DFT results

Task: estimate the DFT (r2SCAN) result for a tellurium-on-antimony substitution (Te_Sb) in NaSbSn (P63mc, no. 186) (1 of 8 replaced).
Answer: calculated E_LUMO − E_HOMO 0.000 eV

Task: estimate the LDA+U result for a chlorine-on-oxygen substitution (Cl_O) in Ag6CuLiO4 (C2, no. 5) (1 of 8 replaced).
Answer: calculated E_LUMO − E_HOMO 0.000 eV

Task: estimate the vdW-DF-cx result for a neutral molybdenum-on-sulfur antisite defect (Mo_S) in 2H-moly disulfide (24-atom supercell).
Answer: calculated E_LUMO − E_HOMO 0.000 eV

Q: What does r2SCAN+rVV10 give for As substituting for Ge in Si2GeSn (P-4m2) (under +2.4% of biaxial strain in the (001) plane, 1 in 8)?
A: The calculated E_LUMO − E_HOMO is 0.000 eV.

Task: estimate the DFT (r2SCAN) result for an antimony-on-germanium substitution (Sb_Ge) (next to 2 Ge and 2 Si) in Ge2Si3 (P-1, no. 2) (1 of 16 replaced).
Answer: calculated E_LUMO − E_HOMO 0.000 eV

Q: What does rev-vdW-DF2 give for a neutral Te vacancy (next to 3 Ge) in GeSb2Te4 (R3m) (28-atom cell)?
A: The calculated E_LUMO − E_HOMO is 0.000 eV.

Q: What does HSEsol give for a neutral In vacancy in double perovskite Cs2AgInBr6 (Fm-3m) (40-atom cell)?
A: The calculated E_LUMO − E_HOMO is 0.000 eV, the total magnetic moment per cell is 1 Bohr magnetons and the highest spin magnetic moment among all atomic sites is 0.098 Bohr magnetons.

Q: What does hybrid DFT (HSE06) give for a neutral hafnium vacancy defect (Vac_Hf) (site 2 of 2) in Hf4S16Ti3Zr (P-3m1, no. 164) (24-atom supercell) (remark: doubtful: the moment doesn't fit the electron count, so bands are partly filled on this k-mesh)?
A: The calculated E_LUMO − E_HOMO is 0.000 eV, the total magnetic moment per cell is 1 Bohr magnetons and the highest spin magnetic moment among all atomic sites is 0.123 Bohr magnetons.